First-principles data

Q: What does RPBE ΔSCF on r2SCAN+rVV10 geometries give for a surface Ir atom (bonded to 9 Ir, and to 2 C of the adsorbate; 0.2 Å above the adsorbate-free surface's top heavy atom) beside intact adsorbed CoCp2 on pristine iridium (111) substrate (adsorbate coverage of 0.98 per nm²) (remark: its lab check passed, but had no case like this; partly dissociated, with a bond stretched by over 18%; may be in another magnetic state)?
A: The core-level Ir 4f7/2 binding energy (from the Fermi level, calibrated to one measured line) is 60.67 eV and the core-level Ir 4f7/2 binding-energy shift (relative to the substrate's own line) is -0.14 eV.